Calculated properties

compound  case  method  remark  thermochemical threshold at 0 K [eV]
dissociation of an isolated GeClI3 molecule into GeI3 and Cl⁻ upon capture of a free electron  -  ωB97M-V//ωB97X-D3(BJ)  not checked against measurements  -0.08
dissociative (e,2e) ionization of gas-phase SeO2(OH)2 to OH⁺ and neutral SeO2(OH)  -  PBE0-D3(BJ)//ωB97X-D3(BJ)  not checked against measurements  15.64
the gas-phase dissociative electron attachment e⁻ + As(SiH3)2 → As(SiH3)⁻ + SiH3  -  CCSD(T)//ωB97X-D3(BJ)  not checked against measurements  1.02
gas-phase dissociative electron attachment e⁻ + TeCl(OiPr) → TeCl + OiPr⁻  -  CCSD(T)//ωB97X-D3(BJ)  not checked against measurements  0.59
gas-phase dissociative electron attachment e⁻ + SiMeBr2 → SiBr2 + CH3⁻  -  r²SCAN-D4//ωB97X-D3(BJ)  not checked against measurements  2.25
the gas-phase dissociative ionization e⁻ + Zn(allyl)Me → Zn(allyl)⁺ + CH3 + 2 e⁻  -  ωB97M-V//ωB97X-D3(BJ)  not checked against measurements  10.08
the gas-phase dissociative electron attachment e⁻ + WF3(OH) → WF3⁻ + OH  -  PBE0-D3(BJ)//ωB97X-D3(BJ)  not checked against measurements  3.27
electron-induced loss of a singly charged oxygen cation from gas-phase SbOBr3 leaving neutral SbBr3 and 2 free electrons  -  PBE0-D3(BJ)//ωB97X-D3(BJ)  not checked against measurements  16.08
the gas-phase ion-pair formation e⁻ + Ni(allyl) → Ni⁻ + allyl⁺ + e⁻  -  B2GP-PLYP-D3(BJ)//ωB97X-D3(BJ)  not checked against measurements  8.89
gas-phase dissociative electron attachment e⁻ + Se(OMe) → Se⁻ + OCH3  -  ωB97M-V//ωB97X-D3(BJ)  not checked against measurements  0.35
the gas-phase dissociative ionization e⁻ + BF3(py) → BF2(py)⁺ + F + 2 e⁻  py: pyridine  ωB97M-V//ωB97X-D3(BJ)  not checked against measurements  11.71
gas-phase DI process e⁻ + PH(NH2) → 2e⁻ + PH⁺ + NH2  -  ωB97M-V//ωB97X-D3(BJ)  not checked against measurements; a structure keeps a stray imaginary mode  13.35
dissociative (e,2e) ionization of gas-phase CoCl2(NH2) to NH2⁺ and neutral CoCl2  -  PBE0-D3(BJ)//ωB97X-D3(BJ)  not checked against measurements  12.59
dipolar dissociation (DD) channel e⁻ + SeO2F → F⁻ + [SeO2]⁺ + e⁻ (gas phase)  -  PBE0-D3(BJ)//ωB97X-D3(BJ)  not checked against measurements  10.22
gas-phase dissociative ionization e⁻ + GaMe2(NMe2) → GaMe(NMe2) + CH3⁺ + 2 e⁻  -  CCSD(T)//ωB97X-D3(BJ)  not checked against measurements  13.12
gas-phase dissociative ionization e⁻ + InH2(hmds) → InH(hmds)⁺ + H + 2 e⁻  hmds: bis(trimethylsilyl)amido  r²SCAN-D4//ωB97X-D3(BJ)  not checked against measurements  8.77
the gas-phase ion-pair formation e⁻ + CF3SO3H → CF3SO3⁺ (rearranged) + H⁻ + e⁻  parent molecule: trifluoromethanesulfonic acid  PBE0-D3(BJ)//ωB97X-D3(BJ)  not checked against measurements  12.51
the gas-phase dissociative ionization e⁻ + SeOF2 → SeF2⁺ + O + 2 e⁻  -  B2GP-PLYP-D3(BJ)//ωB97X-D3(BJ)  not checked against measurements  14.29
dissociation of an isolated TaOCl molecule into TaO and Cl⁻ upon capture of a free electron  -  B2GP-PLYP-D3(BJ)//ωB97X-D3(BJ)  not checked against measurements; a ground state's spin is unsure; lacks the spin-orbit correction  0.94
gas-phase dissociative ionization e⁻ + NiCp(OH) → Ni(OH) + Cp⁺ + 2 e⁻  -  r²SCAN-D4//ωB97X-D3(BJ)  not checked against measurements  11.87
electron-induced loss of a singly charged chlorine cation from gas-phase GeCl3I leaving neutral GeCl2I and 2 free electrons  -  ωB97M-V//ωB97X-D3(BJ)  not checked against measurements  16.65
capture of a free electron by vapor-phase WF5(SH) with dissociation to WF5⁻ + SH  -  PBE0-D3(BJ)//ωB97X-D3(BJ)  not checked against measurements  0.13
O-atom loss on electron ionization of gaseous RuOCl4 (products: RuCl4⁺ + O + 2 e⁻)  -  PBE0-D3(BJ)//ωB97X-D3(BJ)  not checked against measurements  12.58
gas-phase dissociative ionization e⁻ + AlMe2(NH3) → AlMe(NH3) + CH3⁺ + 2 e⁻  -  PBE0-D3(BJ)//ωB97X-D3(BJ)  not checked against measurements  12.36